DFT results

## rhombohedral ordered Hg0.8Mg0.2S in R3m
PET-MAD-S 1.6 (machine-learned potential) results
volume: 25.4 Å³ per atom

## trigonal Na2Se (sodium selenide) in P-3m1
r2SCAN meta-GGA results
remark: doubtful
lattice constant c: 4.792 Å